DFT results

crystal	symmetry	method	volume [Å³/atom]
ClNTh	No. 129	r2SCAN+D3(BJ)-ATM	19.4